First-principles data

formula	system	functional	remark	isotropic component of the aluminum-27 hyperfine interaction [MHz]	b(²⁷Al) = (A∥ − A_iso)/2 [MHz]
AlN	Mg_Al–Mg_Al complex, charge 0, spin 1, about Cs symmetry, nucleus: Al with 4 N at 1.89 to 1.90 Å, 5.76 Å from the atom with the most spin	DD-PBE0 on HSE06 geometries	the isotropic part lacks core polarization	4.33	0.26
sapphire (Al2O3)	Ga_Al–Hf_Al complex, charge 0, spin 1/2, about C3 symmetry, nucleus: Al with 6 O at 1.84 to 1.99 Å, 3.37 Å from the atom with the most spin, mean of 3 alike	DD-PBE0 on HSE06 geometries	this charge is never the stable one; the isotropic part lacks core polarization	3.73	0.45